First-principles data

r²SCAN run on AlGaAsSb (Pm) finished: enthalpy of mixing ΔH_mix from the P3m1 end members Ga2AsSb and Al2AsSb = 4.249 meV/atom